Computed values

ordered W₀.₅Mo₀.₅O₃ [Pm] by rev-vdW-DF2 → formation energy -2.1 eV per atom
intermetallic Au₄Sn₂Bi₃ [C2/m], (1 0 0) face, t_film = 11.8 Å by HSE06 (remark: doubtful) → density of states within about 0.2 eV of the Fermi level 0.288 states/eV per atom